Computed values

| Crystal | Symmetry | Method | Remark | Excess enthalpy over a mechanical mixture of Cmmm Sc6Zn5Si and Cmmm Sc6Cd5Si [meV/atom] |
|---|---|---|---|---|
| CdZn4Sc6Si | Cmmm | N12 | doubtful: it includes the strain energy of another functional's geometry | 9.407 |